DFT results

Compound	Symmetry	Case	Method	Remark	Result
beta-silicon nitride	-	Ir interstitial, charge 0, spin 1/2, about C1 symmetry, nucleus: Si with 4 N at 1.73 to 1.75 Å, 3.18 Å from the atom with the most spin	PBEsol on HSE06 geometries	-	Voronoi atomic spin population ρ 0.001 electrons
ferroelectric orthorhombic hafnium oxide	-	H interstitial paired with a Sr atom occupying a Hf lattice site, charge 0, spin 1/2, about C1 symmetry, nucleus: Hf with 7 O at 2.01 to 2.26 Å, 2.08 Å from the atom with the most spin	r2SCAN on HSE06 geometries	this charge is never the stable one; the electron may be partly the host's own	Voronoi atomic spin population ρ -0.012 electrons
wurtzite aluminum nitride	P6₃mc	K atom occupying an Al lattice site, charge +1, spin 3/2, about C3v symmetry, nucleus: Al with 4 N at 1.86 to 1.89 Å, 1.89 Å from the atom with the most spin, mean of 6 alike	PBEsol on HSE06 geometries	a state with opposed spins is lower; the ground state is unsure	Voronoi atomic spin population ρ -0.001 electrons
monoclinic ZrO2	P21/c	F on O's site next to Ti on Zr's site, charge -1, spin 1, on the O site with 3 Zr at a mean 2.09 Å, about C1 symmetry, nucleus: Ti with 6 O at 2.14 to 2.29 Å and 1 F at 2.20 Å, part of the defect and with the most spin	PBEsol on HSE06 geometries	-	Voronoi atomic spin population ρ 1.333 electrons
tetragonal rutile tin dioxide	-	Sc atom occupying a Sn lattice site, charge 0, spin 1/2, about Cs symmetry, nucleus: Sn with 6 O at 2.01 to 2.18 Å, 2.18 Å from the atom with the most spin	r2SCAN on HSE06 geometries	-	Voronoi atomic spin population ρ -0.007 electrons
zinc-blende gallium phosphide	-	Hf atom occupying a Ga lattice site, charge -1, spin 1, about C3v symmetry, nucleus: P with 3 Ga at 2.34 Å and 1 Hf at 2.49 Å, 2.49 Å from the atom with the most spin	PBEsol on HSE06 geometries	-	Voronoi atomic spin population ρ 0.051 electrons
zinc-blende Si₀.₅Ge₀.₅	-	Ag atom occupying a Si lattice site, an ordered alloy, charge -1, spin 1, about C3v symmetry, nucleus: Si with 4 Ge at 2.40 Å, 7.84 Å from the atom with the most spin, mean of 6 alike	PBEsol on HSE06 geometries	the ground state is unsure	Voronoi atomic spin population ρ 0.019 electrons
alpha-Al2O3	R-3c	Cl on O's site next to Y on Al's site, charge +2, spin 1/2, about C1 symmetry, nucleus: Cl with 3 Al at 2.15 to 2.25 Å and 1 Y at 2.55 Å, part of the defect, 6.12 Å from the atom with the most spin	r2SCAN on HSE06 geometries	-	Voronoi atomic spin population ρ 0.004 electrons
Si2N2O	Cmc21	B on Si's site next to N on O's site, charge +1, spin 1/2, about C1 symmetry, nucleus: Si with 4 N at 1.66 to 1.77 Å, 1.75 Å from the atom with the most spin	HSE06	-	Voronoi atomic spin population ρ 0.004 electrons; Ns↑ − Ns↓ in the atom's PAW sphere -0.003 electrons; net p-electron spin within the atom's projector augmented-wave sphere -0.008 electrons; d-orbital spin population in the atom's PAW sphere 0.007 electrons
rutile GeO2	P42/mnm	Mn on Ge's site, charge -1, spin 2, about D2h symmetry, nucleus: Mn with 6 O at 1.92 to 2.04 Å, part of the defect and with the most spin	DD-PBE0 on HSE06 geometries	-	Voronoi atomic spin population ρ 3.726 electrons
diamond cubic silicon	Fd3̄m	Ni interstitial paired with a B substitutional, charge 0, spin 1/2, about Cs symmetry, nucleus: Si with 4 Si at 2.35 to 2.37 Å, 4.68 Å from the atom with the most spin	DD-PBE0 on HSE06 geometries	another electronic state than HSE06's	Voronoi atomic spin population ρ 0.013 electrons
ZrSiO4	I41/amd	vacancy of O next to interstitial H, charge -2, spin 1/2, about C1 symmetry, nucleus: Zr with 1 H at 1.87 Å and 6 O at 2.23 to 2.66 Å, with the most spin	PBEsol on HSE06 geometries	-	Voronoi atomic spin population ρ 0.366 electrons
cubic yttrium oxide	Ia3̄	Sb atom occupying an Y lattice site, charge +1, spin 1/2, on the Y site with 6 O at a mean 2.28 Å, about C3 symmetry, nucleus: Y with 6 O at 2.24 to 2.32 Å, 4.02 Å from the atom with the most spin, mean of 3 alike	r2SCAN on HSE06 geometries	this charge is never the stable one	Voronoi atomic spin population ρ 0.004 electrons
A-type lanthanum oxide	-	Co atom occupying a La lattice site, charge 0, spin 2, about Cs symmetry, nucleus: La with 7 O at 2.33 to 2.76 Å, 3.34 Å from the atom with the most spin, mean of 2 alike	DD-PBE0 on HSE06 geometries	-	Voronoi atomic spin population ρ 0.000 electrons
ordered Hf₀.₅Zr₀.₅O₂	Pc	Sc atom occupying a Hf lattice site paired with a Sc atom occupying a Hf lattice site, polar orthorhombic phase, Hf and Zr in alternate (001) planes, charge -1, spin 1/2, about C1 symmetry, nucleus: Hf with 7 O at 2.03 to 2.28 Å, 4.67 Å from the atom with the most spin	PBEsol on HSE06 geometries	this charge is never the stable one	Voronoi atomic spin population ρ 0.001 electrons
wurtzite gallium nitride	P6₃mc	P atom occupying a N lattice site paired with a Fe atom occupying a Ga lattice site, charge 0, spin 5/2, about C3v symmetry, nucleus: Fe with 3 N at 1.95 Å and 1 P at 2.25 Å, part of the defect and with the most spin	PBEsol on HSE06 geometries	-	Voronoi atomic spin population ρ 3.668 electrons
4H-silicon carbide	-	Nb atom occupying a Si lattice site, 4H polytype, charge 0, spin 1/2, on the quasi-cubic site of Si, about C1 symmetry, nucleus: Si with 4 C at 1.86 to 1.90 Å, 3.22 Å from the atom with the most spin	r2SCAN on HSE06 geometries	not fully relaxed	Voronoi atomic spin population ρ 0.014 electrons
zinc-blende indium phosphide	F4̄3m	P-on-In antisite paired with a P-on-In antisite, charge +1, spin 1/2, about C1 symmetry, nucleus: In with 4 P at 2.54 to 2.59 Å, 6.42 Å from the atom with the most spin	DD-PBE0 on HSE06 geometries	this charge is never the stable one	Voronoi atomic spin population ρ 0.024 electrons
zircon-type hafnium silicate	-	Si-on-Hf antisite paired with an Al atom occupying a Si lattice site, charge 0, spin 1/2, about C1 symmetry, nucleus: Al with 4 O at 1.73 to 1.87 Å, part of the defect, 1.87 Å from the atom with the most spin	PBEsol on HSE06 geometries	a lower, rearranged state exists	Voronoi atomic spin population ρ 0.000 electrons
zinc-blende GaAs	F-43m	Sn on As's site, charge 0, spin 1/2, about C1 symmetry, nucleus: Sn with 4 Ga at 2.54 to 2.65 Å, part of the defect and with the most spin	HSE06	probably depends on the cell's size; sensitive to the k-mesh	Voronoi atomic spin population ρ 0.209 electrons; net p-electron spin within the atom's projector augmented-wave sphere 0.141 electrons; d-orbital spin population in the atom's PAW sphere 0.005 electrons
germanium-I	-	Cr substitutional, at the measured lattice, charge -1, spin 3/2, about C3v symmetry, nucleus: Ge with 3 Ge at 2.43 Å and 1 Cr at 2.45 Å, 2.45 Å from the atom with the most spin	PBEsol on HSE06 geometries	may be spin-contaminated; sensitive to the k-mesh	Voronoi atomic spin population ρ -0.007 electrons
monoclinic gallium oxide	-	Zn atom occupying a Ga lattice site paired with a Fe atom occupying a Ga lattice site, charge +2, spin 3, on the Ga site with 4 O at a mean 1.84 Å and the Ga site with 6 O at a mean 2.00 Å, about C1 symmetry, nucleus: O with 3 Ga at 1.87 to 2.04 Å, 5.77 Å from the atom with the most spin	r2SCAN on HSE06 geometries	the ground state is unsure	Voronoi atomic spin population ρ 0.305 electrons
magnesium oxide	Fm3̄m	Ni atom occupying a Mg lattice site, charge 0, spin 1, about Oh symmetry, nucleus: Ni with 6 O at 2.11 Å, part of the defect and with the most spin	r2SCAN on HSE06 geometries	-	Voronoi atomic spin population ρ 1.660 electrons
alpha-quartz silica	-	Re atom occupying a Si lattice site, charge +2, spin 1/2, about C2 symmetry, nucleus: Si with 4 O at 1.58 to 1.72 Å, 3.27 Å from the atom with the most spin, mean of 2 alike	r2SCAN on HSE06 geometries	-	Voronoi atomic spin population ρ 0.004 electrons